Calculated properties

r²SCAN+rVV10 run on Sc₂PbP (space group R-3m), (10-14) slab finished: E_surf = 0.99 J/m2
r2SCAN run on ordered Pd₃As₀.₀₆₂₅P₀.₉₃₇₅ (space group Cm) finished: atomic volume = 14.7 Å³/atom
r2SCAN run on CaZnF4 (space group I41/a), (114) surface finished: E_surf = 0.66 J/m2
r2SCAN run on Fe5Ga3Sn2 (space group Cmcm) finished: magnetic moment per atom = 1.18 μB/atom